Simulation summary

* Sc3Ir2Zn [P4/mmm], (101) surface, 12.1 Å film: DFT (LDA) density of states within about 0.2 eV of the Fermi level 0.708 states/eV per atom